Simulation summary

* Cu6As2P3Br3 in R3, neutral As vacancy (site 1 of 2), 28-atom cell: DFT (PBEsol) (remark: doubtful: the moment doesn't fit the electron count, so bands are partly filled on this k-mesh) net spin magnetic moment per cell 0.795 μB, largest on-site spin moment 0.033 μB
* rhombohedral ZnAg4MgLi2 in No. 166, neutral magnesium-on-lithium antisite (Mg_Li), 32-atom supercell, referenced to the pure elements: MACE-MPA-0 (machine-learned potential) defect formation energy 0.0 eV
* marcasite-type ruthenium diarsenide(010) in No. 58, 15.4 Å thick film: DFT (PBEsol) average nearest-neighbor distance 2.409 Å, z_max − z_min of the slab's atomic positions 14.09 Å, closest atom–atom distance 2.307 Å
* HfSiO4 in P63mc, (10-10) surface, 5.1 Å film: HSE06@PBE calculated energy band gap 6.3 eV [measured: bulk HfSiO4 (amorphous): band gap 6.0 eV]